Simulation summary

| crystal | space group | system | method | result |
|---|---|---|---|---|
| tetragonal thallium hexafluoroaluminate | No. 87 | - | HSE06 | theoretical direct band gap 4.89 eV |
| BN: monolayer hexagonal BN with 2 C and 1 Si added, and 1 B and 1 N removed, structure ea4d3d | - | - | PBEsol | energy relative to the initial configuration -0.94 eV |
| Au/Pd(100) system at a strain of +2%, a growth temperature of 330 K and a deposition flux of 0.03 monolayers/s | - | - | PBE hop and exchange barriers with kinetic Monte Carlo | fraction of atoms exchanged into the seed layer 0.1 % |
| tetragonal chromium disilicide | No. 139 | - | PBE | net magnetic moment μ 0.00 μB/atom |
| tetragonal NaHf4Ru3Au2 | No. 123 | (001) face, same facet, different termination | r2SCAN | E_surf 0.77 J/m2 |
| distorted perovskite calcium hafnium sulfide | - | - | r2SCAN | volume 21.9 Å3/atom |
| orthorhombic KBaPt2 | No. 59 | - | PBE | ρ 7.44 g/cm3; atomization energy per atom 3.91 eV/atom; electronic density of states at the Fermi level N(EF) 0.37 per eV per atom |
| monoclinic Bi5VO8(AsO4)2 | No. 3 | - | r2SCAN+rVV10 | volume 13.0 Å3/atom |